DFT results

formula, case, functional, remark, Fermi-referenced Mo 3d5/2 XPS binding energy calibrated to a single measured peak [eV], Mo 3d5/2 relative binding energy (substrate line set to zero) [eV]
(110) surface of molybdenum with a 2×1 superstructure of oxygen in threefold hollows at half-monolayer coverage, "surface Mo atom (bonded to O, H and 10 Mo; 1.2 Å below the adsorbate-free surface's top heavy atom; one of 2 alike) beside the adsorbed product of the step H2 → H* + H* (H2 dissociates at a bond to H), at a coverage of 0.89/nm²", RPBE ΔSCF on r2SCAN+rVV10 geometries, the product may have lower forms, 228.03, 0.13